Calculated properties

* amorphous InGaZnO4 of low density (4.75 g/cm³), O atom (bonded to 2 Ga and 1 Zn at 1.82 to 2.14 Å), defect-free, quenched sample 2: HSE06 on r2SCAN geometries (remark: such values missed their lab check; a learned potential made the glass) nuclear quadrupole coupling constant C_Q of ¹⁷O -5.65 MHz